## Sb segregated to the coincidence interface between Mo(001) and TiN(001), solute at the most open of the Mo sites, 0.79 nm² of interface per solute, matching 8:9 surface unit cells, rotated 45°, TiN at -0.7% and -0.7% strain
r²SCAN results
remark: not checked against measurements; an idealized interface, with no sites tried inside the TiN
segregation energy from substitutional solution in bulk molybdenum (negative when the solute is bound): 0.05 eV

## scandium at the Σ5 (210)[001] symmetric tilt grain boundary in bcc molybdenum, Mo-site substitution at the loosest site, GB area per solute 0.89 nm²
r²SCAN results
remark: this method missed its lab check
segregation energy from substitutional solution in bulk molybdenum (negative when the solute is bound): -0.61 eV